First-principles data

Task: estimate the DFT (PBE) result for the (100) surface of TiO2-II (Pbcn) (4.5 Å film).
Answer: E_vac − E_CBM 4.8 eV
When TiO2 (rutile, P42/mnm) is measured, the electron affinity is 3.9 eV (approximate).

Q: What does PBE+D3(BJ) give for the (11-20) surface plane of CuPt-ordered AsIn2P (R3m, rhombohedral) (thickness t = 4.2 Å)?
A: The E_vac − E_CBM is 3.4 eV.

Task: estimate the PBE0 result for the (11-20) surface plane of Cd3Hg2S4Se (R3m, rhombohedral) (thickness t = 8.5 Å).
Answer: E_vac − E_CBM 4.1 eV

Q: What does PBE0@PBE give for an ultrathin sheet of Ga4Se3Te (Cm, monoclinic) (2-layer)?
A: The E_vac − E_CBM is 3.2 eV.